r2SCAN run on rhombohedral barium platinum aluminum silicide Ba2Pt6AlSi (R-3m) finished: Re εr at 633 nm wavelength = 2.6, imaginary part of the dielectric constant at a wavelength of 633 nm = 17
r2SCAN run on orthorhombic Ba4PtZn3 intermetallic (Pmm2) finished: Re εr at 633 nm wavelength = -6.3, imaginary part of the dielectric constant at a wavelength of 633 nm = 11
r2SCAN run on cubic sodium palladium indium oxide NaPd6InO8 (Pm-3) finished: Re εr at 633 nm wavelength = 6.4, imaginary part of the dielectric constant at a wavelength of 633 nm = 11
r2SCAN run on tetragonal palladium gold phosphide Pd5AuP (P4/mmm) finished: Re εr at 633 nm wavelength = -4.1, imaginary part of the dielectric constant at a wavelength of 633 nm = 17